{"formula": "tetragonal Mo2IrSi3", "sg": "#123", "case": "(110)-plane biaxial strain: +1%", "xc": "GGA-PBEsol", "softest optical mode frequency at q = 0 (negative if unstable) [1/cm]": 56.12}
{"formula": "zinc-blende GaN", "sg": "#216", "case": "+2.4% (110) biaxial strain, out-of-plane dimension fixed", "xc": "r²SCAN", "softest optical mode frequency at q = 0 (negative if unstable) [1/cm]": 496.0, "direction-averaged optical dielectric constant": 5.773, "directionally averaged long-wavelength refractive index": 2.403, "experiment": "unstrained GaN (zinc blende, F-43m): electronic permittivity = 5.35 (single crystal, 300 K); unstrained GaN (zincblende, F-43m): refractive index = 2.5 (at 413 nm)"}